First-principles data

When the neutral Y vacancy (V_Y) (site 2 of 2) in monoclinic yttrium copper silicide (Y3Cu4Si2) [C2/m] (relative to the pure elements, supercell of 27 atoms) is calculated with GGA-PBEsol, the defect formation enthalpy ΔHf is 4.1 eV.
When neutral antisite Nb on the Ti sublattice (Nb_Ti) (site 2 of 2) in rhombohedral zirconium titanium niobium nitride (Zr2Ti2NbN5) [R3m] (relative to the pure elements, supercell of 40 atoms) is calculated with PET-OMat-S (machine-learned potential) (remark: doubtful: the cells may differ in a second way, such as a distortion that only some of them made, so their differences needn't come from the stated change), the defect formation enthalpy ΔHf is 1.4 eV.
When neutral antisite Pd on the Mg sublattice (Pd_Mg) in tetragonal MgPd2Cu intermetallic [P4/mmm] (relative to the pure elements, supercell of 32 atoms) is calculated with r2SCAN+SOC (remark: doubtful: it includes the strain energy of another functional's geometry), the defect formation enthalpy ΔHf is 1.6 eV.
When a neutral Ba vacancy (next to 3 Ag and 4 Ga) in Ba4Ag3Ga [Pmm2] (32-atom cell, from the pure elements) is calculated with GGA-PBEsol, the defect formation enthalpy ΔHf is 1.8 eV.
When the neutral Hf vacancy (V_Hf) (site 3 of 3) in trigonal Hf3TaS7Se [P3m1] (relative to the pure elements, supercell of 36 atoms) is calculated with rVV10, the defect formation enthalpy ΔHf is 6.4 eV.
We ran HSE06+D3(BJ) on the neutral Ca vacancy (V_Ca) (8-fold site) in tetragonal Ca3Cu2O4Br2 [I4/mmm] (relative to the pure elements, supercell of 33 atoms) (remark: doubtful: it includes the strain energy of another functional's geometry) and found that its defect formation enthalpy ΔHf is 7.7 eV.
When the neutral Al vacancy (V_Al) (next to 5 Al, 4 Cu and 2 Ir) in monoclinic Ir2Cu3Al5 intermetallic [C2/m] (relative to the pure elements, supercell of 30 atoms) is calculated with HSE06 (remark: doubtful: it includes the strain energy of another functional's geometry), the defect formation enthalpy ΔHf is 2.7 eV.
We ran MACE-MPA-0 (machine-learned potential) on neutral antisite Al on the Ta sublattice (Al_Ta) in cubic LiTaCoAl intermetallic [F-43m] (relative to the pure elements, supercell of 32 atoms) and found that its defect formation enthalpy ΔHf is 0.1 eV.
We ran HSE06 on neutral antisite N on the P sublattice (N_P) (site 1 of 2) in monoclinic Al6N3P2As [Pm] (relative to the pure elements, supercell of 24 atoms) (remark: doubtful: it includes the strain energy of another functional's geometry) and found that its defect formation enthalpy ΔHf is -0.6 eV.
When neutral antisite Zn on the Cd sublattice (Zn_Cd) in monoclinic cadmium zinc sulfide (CdZn5S6) [Cm] (relative to the pure elements, supercell of 48 atoms) is calculated with r2SCAN+SOC (remark: doubtful: it includes the strain energy of another functional's geometry), the defect formation enthalpy ΔHf is -0.4 eV.
We ran PET-OMat-S (machine-learned potential) on a neutral Cu vacancy (next to 6 Cu, 5 La and 1 Zn) in La3Cu8Zn [P3m1] (36-atom cell, from the pure elements) and found that its defect formation enthalpy ΔHf is 0.9 eV.
We ran r²SCAN on a neutral O interstitial (O_i) in trigonal cesium lithium rhodium chloride (Cs2LiRhCl6) [P-3m1] (relative to the pure elements, supercell of 30 atoms) and found that its defect formation enthalpy ΔHf is 0.7 eV.
We ran GGA-PBEsol on a neutral S-on-Se antisite in Pb2Sn2S3Se [P4mm] (32-atom cell, from the pure elements) and found that its defect formation enthalpy ΔHf is -0.1 eV.
When a neutral O interstitial (O_i) in monoclinic niobium platinum silicide (Nb2PtSi2) [C2/m] (relative to the pure elements, supercell of 30 atoms) is calculated with r2SCAN+rVV10, the defect formation enthalpy ΔHf is -1.7 eV.
We ran PET-OMAD-S (machine-learned potential) on neutral antisite Ge on the Nb sublattice (Ge_Nb) in C40 NbGe2 (27-site supercell, μ_Ge at the Ge-rich limit) and found that its defect formation enthalpy ΔHf is 2.3 eV.
When the neutral Ba vacancy (V_Ba) in rhombohedral barium palladium selenide (Ba2PdSe) [R-3m] (relative to the pure elements, supercell of 28 atoms) is calculated with mBEEF (remark: doubtful: it includes the strain energy of another functional's geometry), the defect formation enthalpy ΔHf is 4.9 eV.
When a neutral H interstitial (H_i) in monoclinic InGa2As2Sb [Cm] (relative to the pure elements, supercell of 36 atoms) is calculated with N12 (remark: doubtful: it includes the strain energy of another functional's geometry), the defect formation enthalpy ΔHf is 1.7 eV.
We ran PET-OMAD-S (machine-learned potential) on neutral antisite Rh on the S sublattice (Rh_S) in rhombohedral rhodium indium lead sulfide (Rh3InPbS2) [R-3m] (relative to the pure elements, supercell of 28 atoms) and found that its defect formation enthalpy ΔHf is 2.8 eV.
When neutral interstitial In (In_i) in tetragonal La2IrIn8 intermetallic [P4/mmm] (relative to the pure elements, supercell of 33 atoms) is calculated with GGA-PBEsol (remark: doubtful), the defect formation enthalpy ΔHf is 1.1 eV.
When the neutral Sr vacancy (V_Sr) (site 2 of 2) in rhombohedral Sr2IrNi intermetallic [R3m] (relative to the pure elements, supercell of 28 atoms) is calculated with r2SCAN+rVV10 (remark: doubtful: it includes the strain energy of another functional's geometry), the defect formation enthalpy ΔHf is 3.0 eV.
When the neutral Cl vacancy (V_Cl) (site 2 of 3) in monoclinic Hg2AsCl2 [C2/m] (relative to the pure elements, supercell of 40 atoms) is calculated with HSE06 (remark: doubtful: it includes the strain energy of another functional's geometry), the defect formation enthalpy ΔHf is 1.8 eV.
We ran PET-MAD-S 1.6 (machine-learned potential) on the neutral Ag vacancy (V_Ag) (site 1 of 2) in monoclinic Ag2SiTe3 [P21/c] (relative to the pure elements, supercell of 24 atoms) and found that its defect formation enthalpy ΔHf is 0.5 eV.
When the neutral B vacancy (V_B) in monoclinic yttrium iridium boride (Y3Ir7B2) [C2/m] (relative to the pure elements, supercell of 36 atoms) is calculated with r2SCAN+SOC (remark: doubtful: it includes the strain energy of another functional's geometry), the defect formation enthalpy ΔHf is 1.6 eV.
When the neutral O vacancy (V_O) (site 1 of 4) in orthorhombic Hf2TiN2O3 [Amm2] (relative to the pure elements, supercell of 48 atoms) is calculated with vdW-DF (remark: doubtful: it includes the strain energy of another functional's geometry), the defect formation enthalpy ΔHf is 6.4 eV.
We ran HSE06 on the neutral S vacancy (V_S) (site 1 of 2) in tetragonal Zn4S3Te [P-4m2] (relative to the pure elements, supercell of 32 atoms) (remark: doubtful: it includes the strain energy of another functional's geometry) and found that its defect formation enthalpy ΔHf is 3.7 eV.
We ran r2SCAN+D3(BJ) on a neutral Sc-on-Hf antisite (site 1 of 2) in Sc3InHf2N6 [Pm] (24-atom cell, from the pure elements) (remark: doubtful: it includes the strain energy of another functional's geometry) and found that its defect formation enthalpy ΔHf is -0.7 eV.
When the neutral Si vacancy (V_Si) (site 4 of 4) in monoclinic tin silicide (SnSi2) [P2/m] (24-site supercell, μ_Si at the Si-rich limit) is calculated with GGA-PBEsol (remark: doubtful), the defect formation enthalpy ΔHf is 1.0 eV.
We ran PET-MAD-S 1.6+D3(BJ) (machine-learned potential) on the neutral S vacancy (V_S) (site 3 of 6) in trigonal magnesium cadmium zinc sulfide (MgCdZn4S6) [P3m1] (relative to the pure elements, supercell of 36 atoms) and found that its defect formation enthalpy ΔHf is 4.3 eV.
When the neutral S vacancy (V_S) (site 4 of 4) in trigonal Ti3S4Se2 [P3m1] (relative to the pure elements, supercell of 36 atoms) is calculated with HSE06+D3(BJ) (remark: doubtful: it includes the strain energy of another functional's geometry), the defect formation enthalpy ΔHf is 3.6 eV.
We ran GGA-PBEsol on neutral interstitial Ga (Ga_i) in cubic Ca2AuGa intermetallic [Fm-3m] (relative to the pure elements, supercell of 32 atoms) and found that its defect formation enthalpy ΔHf is 0.8 eV.
When a neutral B interstitial in PdAuIn4 [P4/mmm] (24-atom cell, from the pure elements) is calculated with PET-MAD-S 1.6 (machine-learned potential), the defect formation enthalpy ΔHf is 2.5 eV.
We ran SevenNet-0 (machine-learned potential) on neutral antisite Co on the Ta sublattice (Co_Ta) in tetragonal TaIrCoAl intermetallic [P4mm] (relative to the pure elements, supercell of 32 atoms) and found that its defect formation enthalpy ΔHf is 0.4 eV.